DFT results

We ran ωB97X-D3(BJ) on the gas-phase conversion of Pt(CH2CHCH2)2 to Pt(CH2CHCH2)(CH3CH2O) via protonolysis by CH3CH2OH with release of CH3CHCH2 and found that its length of the newly formed Pt–O bond in the first product is 1.91 Å, its Pt–O Mayer bond order in the first product (new bond) is 0.88, its Hirshfeld partial charge on the Pt atom of the first product is 0.30 e, its new H–C bond length in the second product is 1.10 Å and its MBO of the newly formed H–C bond in product 2 is 0.96.